DFT results

RPBE + transition-state theory with a kT/h prefactor run on a Si dangling bond (backed by three Si) near the interface of SiO2 on Si(001), 0.7 Å into the Si from interface 2, total charge 0, reaction: Si-H + H2O → Si-OH + H2 (remark: one path at one site in one model; not checked against measurements) finished: lg(kf/s⁻¹), ZPE-corrected, at 125 °C = -5.7, lg(kf/s⁻¹), ZPE-corrected, at 400 °C = 2.2, base-10 logarithm of the reverse rate constant (s⁻¹) including zero-point energy at 125 °C = -9.6, base-10 logarithm of the reverse rate constant (s⁻¹) including zero-point energy at 400 °C = -0.2